First-principles data

When rock-salt tin selenide in Fm-3m is calculated with DFT-HSE06 (remark: doubtful: the k-points may have missed a band edge, or a crossing of bands), the calculated gap between filled and empty levels is 0.032 eV.

We ran r2SCAN+rVV10 on BaCo2S3 in Cmcm and found that its density of states within about 0.4 eV of the Fermi level is 0.522 states/eV per atom, its spin polarisation near the Fermi level is 0.89 % and its largest spin moment on one atom is 1.963 μB.

We ran DFT (LDA) on BaMgAu in P4/nmm and found that its density of states within about 0.2 eV of the Fermi level is 0.709 states/eV per atom.

We ran DFT-PBEsol on MgMoF6 in R-3 and found that its density of states within about 0.4 eV of the Fermi level is 0.503 states/eV per atom, its spin polarisation near the Fermi level is 100 % and its largest spin moment on one atom is 1.241 μB.

We ran PET-MAD-S 1.6 (machine-learned potential) on YScInN<sub>3</sub> in P4/nmm and found that its energy of formation is -1.4 eV per atom.

We ran r2SCAN+rVV10 on Hf<sub>2</sub>ZrCrN<sub>4</sub> in Pmmm and found that its net moment is 0.4 μB per atom.

We ran revTPSS on the Pt<sub>Pd</sub> (q = 0) defect in PtPdSi in P4/nmm (24-atom cell, from the pure elements) (remark: doubtful: it includes the strain energy of another functional's geometry) and found that its defect formation energy is 0.2 eV.

When a (100) film of Hf2IrCo2 (about 10 Å thick (on the ordered crystal's own axes), with Fe for the outermost Co) is calculated with DFT-r2SCAN, the net moment is 0.5 μB per atom.

We ran DFT-HSE06 on Ru<sub>3</sub>Rh in P-6m2 and found that its density of states within about 0.4 eV of the Fermi level is 0.691 states/eV per atom.

When Au substituting for Pt in BaPtCu in P-6m2 (1 in 8) is calculated with DFT-PBEsol, the density of states within about 0.4 eV of the Fermi level is 0.420 states/eV per atom.

We ran PET-OMat-S+D3(BJ) (machine-learned potential) on S substituting for Te in Zn4Se3Te in Pmm2 (1 in 4) and found that its substitution energy is -0.7 eV.

We ran DFT-r2SCAN on SrNi<sub>2</sub>Si<sub>2</sub> in I4/mmm and found that its density of states within about 0.2 eV of the Fermi level is 0.560 states/eV per atom.

We ran MACE-MPA-0 (machine-learned potential) on the H<sub>i</sub> (q = 0) defect in TaCu<sub>3</sub>Zn<sub>2</sub> in P4/mmm (24-atom cell, from the pure elements) and found that its defect formation energy is -0.1 eV.

When the (101) Co<sub>4</sub>Zn surface in I4/m (8.9 Å film) is calculated with DFT-HSE06 (remark: doubtful: the cells may be in different spin or electronic states, so their differences needn't come from the stated change), the work function is 4.1 eV.

We ran r2SCAN+D3(BJ) on Nb<sub>2</sub>TiSe<sub>6</sub> in C2/m and found that its lattice constant a is 13.74 Å, its lattice constant b is 3.494 Å, its lattice constant c is 8.663 Å, its density is 5.983 g/cm³, its mean distance to the nearest neighbour is 2.568 Å and its β of the conventional cell is 109.2 °.

When the (10-10) surface of VNiGa in P63/mmc (10.7 Å film) is calculated with DFT (LDA), the density of states within about 0.2 eV of the Fermi level is 0.974 states/eV per atom.

When Mo substituting for W (15-fold site) in W3CoB3 in Cmcm (1 in 18) is calculated with DFT-r2SCAN, the density of states within about 0.4 eV of the Fermi level is 0.409 states/eV per atom.

When the (10-10) IrNi<sub>5</sub> surface in P-62m (3.8 Å film) is calculated with HSE03, the net moment is 1.0 μB per atom.

We ran DFT-PBEsol on Sr2IrAuIn4 in Amm2 and found that its density of states within about 0.2 eV of the Fermi level is 0.498 states/eV per atom, its shear modulus (Hill average) is 28.31 GPa, its Young's modulus (Hill average) is 73.13 GPa, its Poisson's ratio (Hill average) is 0.291, its longitudinal speed of sound in a polycrystal is 3.308 km/s and its transverse speed of sound in a polycrystal is 1.795 km/s.

When S substituting for O (6-fold site) in CsNaTiO3 in Cmcm (1 in 18) is calculated with RS-DDH, the calculated widest gap near the Fermi level is 5.462 eV and the calculated gap between filled and empty levels is 5.462 eV.

When Sc4Zn6SiGe in Fmm2 is calculated with DFT-HSE06, the calculated band gap is 0.0 eV.

When a neutral Se vacancy (site 3 of 4) in MoVS2Se2 in Pm (24-atom cell) is calculated with DFT (LDA), the density of states within about 0.4 eV of the Fermi level is 0.244 states/eV per atom, the net spin moment of the cell is 0.000 μB and the largest spin moment on one atom is 0.000 μB.

When the (11-20) Hf<sub>3</sub>NbC<sub>2</sub>Si<sub>2</sub> surface in P3m1 (4.8 Å film) is calculated with optB88-vdW, the work function is 3.7 eV.

When the (001) YRh<sub>4</sub>Ge<sub>2</sub> surface in P4<sub>2</sub>/mnm (9.6 Å film) is calculated with DFT-HSE06, the work function is 4.4 eV.